Simulation summary

SrBaCdPbTe4 (P-1) / r²SCAN+rVV10 (remark: doubtful: it includes the strain energy of another functional's geometry) / enthalpy of mixing ΔH_mix from the P2/m end members SrBa2PbTe4 and SrCd2PbTe4: 57.49 meV atom⁻¹